formula  space group  functional  net spin moment [Bohr magnetons per atom]
NiPtPdCu  F-43m  DFT (r2SCAN)  0.37